DFT results

compound & system & functional & remark & result \\
\hline
a-InZnO (In:Zn = 1:3) & O atom (bonded to 4 Zn at 1.94 to 2.13 Å), defect-free, quenched sample 5 & r²SCAN & such values missed their lab check; a learned potential made the glass & oxygen-17 quadrupolar coupling C_Q 1.09 MHz; η$_{Q}$ 0.70 \\
amorphous In-Ga oxide (In:Ga = 2:1) & O atom (bonded to 3 In and 1 Ga at 1.84 to 2.65 Å), defect-free, quenched sample 5 & r²SCAN & such values missed their lab check; a learned potential made the glass & oxygen-17 quadrupolar coupling C_Q -3.46 MHz; η$_{Q}$ 0.67 \\
a-In–Ga–Zn–O with cation ratio In:Ga:Zn = 1:4:1 & O atom (bonded to 2 Ga and 1 Zn; to 1 In and 2 Ga without the defect; 3.99 Å from the defect) at an O vacancy (charge 0; the missing O was bonded to 1 In and 2 Ga; nearest metals In at 1.2 Å, Ga at 1.6 Å, Ga at 3.2 Å, Ga at 3.3 Å and Ga at 3.4 Å) & LAK on r2SCAN geometries & such values missed their lab check; a learned potential made the glass; includes a lasting rearrangement of the glass & oxygen-17 quadrupolar coupling C_Q -3.50 MHz \\
a-GaZnO (Ga:Zn = 1:2) & O atom (bonded to 1 Ga and 2 Zn; 3.83 Å from the defect) at an O vacancy with one H 3.8 Å away (charge -1; as H on metal; the missing O was bonded to 2 Ga and 1 Zn; the metals nearest to the vacant site are Zn at 1.7 Å, Ga at 1.8 Å, Zn at 2.1 Å, Zn at 2.4 Å and Zn at 2.8 Å) & LAK on r2SCAN geometries & such values missed their lab check; a learned potential made the glass; metals trap two of the electrons, and in HSE06 such forms are almost never as stable as charge +1 & oxygen-17 quadrupolar coupling C_Q -2.32 MHz \\